Computed values

compound & symmetry & functional & remark & ΔH_mix relative to Rb2PtI6 (Fm-3m) and Cs2PtI6 (Fm-3m) [meV per atom] \\
\hline
CsRbPtI6 & F-43m & DFT-PBE & doubtful: it includes the strain energy of another functional's geometry & 0.406 \\